First-principles data

According to ωB97M-V//r2SCAN+rVV10, the reaction F* + HfCl4 → Cl* + HfFCl3 on HfO₂ (amorphous, 6.7 surface F per nm²) (A = 1.19 nm² per cell) (remark: not checked against measurements; one patch of a glass that a learned potential made; the slab has a lower form) has a ΔE_rxn (separated reactants → adsorbed products) of -1.87 eV, a net reaction energy with reactants and products at infinite separation of 0.03 eV and an energy cost of desorbing the volatile by-product of 1.90 eV.
At the transition-state theory on r2SCAN+rVV10 level, the reaction O-H* + Ru(EtCp)2 → O-Ru(EtCp)* + EtCpH (Ru(EtCp)2 = bis(ethylcyclopentadienyl)ruthenium) at a full inhibitor layer of 3-hexyne (bound by hexyne + H* → C6H11*; 3.1 per nm²), less one molecule per cell, on TiN(111), with a full layer of O in the places of the next N, and H on one O in three (1.62 nm² cell, gas at 10 Pa) (remark: not checked against measurements; a higher saddle may lie on the way; no saddle was found; the products lie above the transition state; with estimated vibrations) shows a log₁₀ of the net reaction rate per surface site (s⁻¹) at 150 °C, side reactions ignored of -19.3, a log₁₀ of the net reaction rate per surface site (s⁻¹) at 250 °C, side reactions ignored of -15.6 and a log₁₀ of the net reaction rate per surface site (s⁻¹) at 350 °C, side reactions ignored of -13.2.
According to rev-vdW-DF2//r2SCAN+rVV10, tricarbonyl(trimethylenemethane)ruthenium adsorbed on a full inhibitor layer of benzoic acid (bound by PhCOOH + OH* → C7H5O2* + H2O; 3.4 per nm²) on amorphous SiO₂ surface with an OH density of 4.1 nm⁻² (A = 1.45 nm² per cell) (remark: not checked against measurements; one patch of a glass that a learned potential made; the slab has a lower form) has a molecular adsorption energy (negative if bound) of -0.50 eV.